Cu5AuIn2 (#139), on the lattice of Pd5AuIn2; HSE; density of states within about 0.2 eV of the Fermi level: 0.250 states/eV per atom